crystal & theory & remark & log10 k_fwd (s⁻¹) at 200 °C & log10 k_fwd (s⁻¹) at 300 °C & log10 k_fwd (s⁻¹) at 400 °C \\
\hline
WI₂(a) → WI(a) + I(a) on the W(110) facet & harmonic transition-state theory on rev-vdW-DF2 & this method missed its lab check on barriers; a bond is so stretched that an adsorbate may be little more than its pieces; the barrier may be too low, as DFT didn't follow the whole path & 10.4 & 10.9 & 11.2 \\